First-principles data

intermetallic Y3NiAl3Sn2 in P-62m was studied in r²SCAN, where its compression modulus equals 79 GPa. intermetallic Y3Mn2Sn7 in Cmmm was studied in r²SCAN, where its mean net atomic charge of Y from Bader analysis equals 1.63 e, its mean net atomic charge of Mn from Bader analysis equals 0.09 e and its mean net atomic charge of Sn from Bader analysis equals -0.72 e. LiAcTh2N4 in Cmcm was studied in r²SCAN, where its average electron effective mass equals 0.65 m_e. Within r2SCAN + spin-orbit coupling, CHKN2 (monopotassium cyanamide) in P212121 is found to have a valence-band spin-splitting energy of 0.00 meV and a conduction band spin-splitting energy of 0.00 meV. NiMnSe3 in R-3 was studied in r²SCAN, where its closest Ni–Se contact distance equals 2.44 Å and its closest Mn–Se contact distance equals 2.51 Å. Within r²SCAN, PrV2Al20 in Fd-3m is found to have an ε′(633 nm) of -13 and an ε2 at 633 nm of 25. LaYBiTe in R3m was studied in r2SCAN+rVV10, where its shear modulus equals 32.8 GPa, its E-modulus equals 83.1 GPa, its ν equals 0.27, its ρ equals 7.21 g cm⁻³, its modulus of hydrostatic compression equals 60.0 GPa and its universal anisotropic index equals 2.2. Within r2SCAN+rVV10, C12H16N2O5 in P-1 is found to have an electron effective mass for density of states calculations of 4.8 m_e, an effective density of states in the conduction band at room temperature of 2.6e+20 cm⁻³, a ΔE to next CB of 0.00 eV, a hole effective mass mh* of 30 m_e, a hole DOS mass mdh of 13 m_e and a NV (300 K) of 1.2e+21 cm⁻³. intermetallic Ca2InBi4 in I4/mmm was studied in r2SCAN+rVV10, where its ε′(633 nm) equals -11 and its ε2 at 633 nm equals 9.7. Within r²SCAN, ordered Sr0.5Ca0.5GaAl in P-3m1 is found to have a volume-normalised absorption cross-section of a small spherical particle in water over 400–700 nm of 17 μm²/μm³ and a volume-normalised absorption cross-section of a small spherical particle in water over 700–1350 nm of 5.7 μm²/μm³. C6H6BrClKNO3S in P21/c was studied in r2SCAN+rVV10, where its electric field gradient Vzz at K equals -0.68 ×10²¹ V/m², its EFG asymmetry (K) equals 0.93, its size of the K NMR quadrupolar coupling CQ equals 0.986 MHz, its K NQR frequency ν_NQR (highest line) equals 0.560 MHz, its electric field gradient Vzz at N equals 12.1 ×10²¹ V/m² and its EFG asymmetry (N) equals 0.97. Within r²SCAN, intermetallic Sr2NiRh2 in Cmce is found to have an average Bader volume of Sr of 19.3 Å3, an average Bader volume of Ni of 20.0 Å3 and an average Bader volume of Rh of 25.4 Å3.